First-principles data

Ba2Co2F11 (P3_2, #145)
functional: r²SCAN+U
mean Bader effective charge QB of Ba: 1.77 e
mean Bader effective charge QB of Co: 1.98 e
mean Bader effective charge QB of F: -0.68 e

C14H10F2N2 (P2_1/c, #14)
functional: r²SCAN+rVV10
mean Bader effective charge QB of C: 0.16 e
mean Bader effective charge QB of H: 0.08 e
mean Bader effective charge QB of N: -0.84 e
mean Bader effective charge QB of F: -0.70 e

BaCa2V2O8 (R-3m, #166)
functional: DFT (r2SCAN)
mean Bader effective charge QB of Ba: 1.62 e
mean Bader effective charge QB of Ca: 1.66 e
mean Bader effective charge QB of V: 2.23 e
mean Bader effective charge QB of O: -1.17 e

ZrTi5C3 (C2/m, #12)
functional: DFT (r2SCAN)
mean Bader effective charge QB of Zr: 1.29 e
mean Bader effective charge QB of Ti: 1.19 e
mean Bader effective charge QB of C: -2.42 e

La5Au2Si2 (Cmce, #64)
functional: DFT (r2SCAN)
mean Bader effective charge QB of La: 1.33 e
mean Bader effective charge QB of Au: -1.70 e
mean Bader effective charge QB of Si: -1.64 e

Rb2Pu2TiSe6 (C2/m, #12)
functional: r²SCAN+rVV10
mean Bader effective charge QB of Rb: 0.81 e
mean Bader effective charge QB of Pu: 1.72 e
mean Bader effective charge QB of Ti: 1.77 e
mean Bader effective charge QB of Se: -1.14 e

FePd5Zn2 (Pbam)
functional: DFT (r2SCAN)
mean Bader effective charge QB of Fe: 0.79 e
mean Bader effective charge QB of Pd: -0.36 e
mean Bader effective charge QB of Zn: 0.51 e

VRhGa (P-62m, #189)
functional: DFT (r2SCAN)
mean Bader effective charge QB of V: 1.06 e
mean Bader effective charge QB of Rh: -1.10 e
mean Bader effective charge QB of Ga: 0.04 e

TaCo4Ir (F-43m)
functional: DFT (r2SCAN)
mean Bader effective charge QB of Ta: 1.41 e
mean Bader effective charge QB of Co: -0.09 e
mean Bader effective charge QB of Ir: -1.06 e

Sr2Au3Zn5 (Ibam, #72)
functional: DFT (r2SCAN)
mean Bader effective charge QB of Sr: 1.44 e
mean Bader effective charge QB of Au: -1.08 e
mean Bader effective charge QB of Zn: 0.07 e

Ca5MgGa4 (P4/mmm, #123)
functional: DFT (r2SCAN)
mean Bader effective charge QB of Ca: 1.28 e
mean Bader effective charge QB of Mg: -0.80 e
mean Bader effective charge QB of Ga: -1.40 e

ThInH (Cmcm, #63)
functional: DFT (r2SCAN)
mean Bader effective charge QB of Th: 1.65 e
mean Bader effective charge QB of In: -0.95 e
mean Bader effective charge QB of H: -0.70 e

Ba2MgTaO6 (Fm-3m, #225)
functional: DFT (r2SCAN)
mean Bader effective charge QB of Ba: 1.59 e
mean Bader effective charge QB of Mg: 1.76 e
mean Bader effective charge QB of Ta: 2.96 e
mean Bader effective charge QB of O: -1.32 e

Rb2PaNp2Se6 (C2/m, #12)
functional: r²SCAN+rVV10
mean Bader effective charge QB of Rb: 0.81 e
mean Bader effective charge QB of Pa: 2.10 e
mean Bader effective charge QB of Np: 1.80 e
mean Bader effective charge QB of Se: -1.22 e

CsRbPdCl4 (Pmmm, #47)
functional: r²SCAN+rVV10
mean Bader effective charge QB of Cs: 0.87 e
mean Bader effective charge QB of Rb: 0.87 e
mean Bader effective charge QB of Pd: 0.64 e
mean Bader effective charge QB of Cl: -0.59 e

Mn6AlP4 (P-6m2)
functional: DFT (r2SCAN)
mean Bader effective charge QB of Mn: 0.59 e
mean Bader effective charge QB of Al: 1.72 e
mean Bader effective charge QB of P: -1.32 e

FeCo3 (P2_1/m, #11)
functional: DFT (r2SCAN)
mean Bader effective charge QB of Fe: 0.20 e
mean Bader effective charge QB of Co: -0.07 e

Ca2Au3Ga5 (Ibam, #72)
functional: DFT (r2SCAN)
mean Bader effective charge QB of Ca: 1.45 e
mean Bader effective charge QB of Au: -1.19 e
mean Bader effective charge QB of Ga: 0.14 e

Ba3Ga2Al2 (Immm)
functional: DFT (r2SCAN)
mean Bader effective charge QB of Ba: 1.14 e
mean Bader effective charge QB of Ga: -1.76 e
mean Bader effective charge QB of Al: 0.05 e

Sc6In2B (Fm-3m, #225)
functional: DFT (r2SCAN)
mean Bader effective charge QB of Sc: 1.31 e
mean Bader effective charge QB of In: -2.36 e
mean Bader effective charge QB of B: -2.54 e

Ce2Rh3Bi5 (Cmc2_1, #36)
functional: DFT (r2SCAN)
mean Bader effective charge QB of Ce: 1.44 e
mean Bader effective charge QB of Rh: -0.80 e
mean Bader effective charge QB of Bi: -0.10 e

Y2NiP (P2_1/m, #11)
functional: DFT (r2SCAN)
mean Bader effective charge QB of Y: 1.58 e
mean Bader effective charge QB of Ni: -1.43 e
mean Bader effective charge QB of P: -1.74 e

C6H8O6U (P-1, #2)
functional: r²SCAN+rVV10
mean Bader effective charge QB of U: 3.10 e
mean Bader effective charge QB of H: 0.04 e
mean Bader effective charge QB of C: 0.56 e
mean Bader effective charge QB of O: -1.13 e

AuCrSnS3 (Cmcm, #63)
functional: DFT (r2SCAN)
mean Bader effective charge QB of Au: -0.01 e
mean Bader effective charge QB of Cr: 1.42 e
mean Bader effective charge QB of Sn: 1.18 e
mean Bader effective charge QB of S: -0.86 e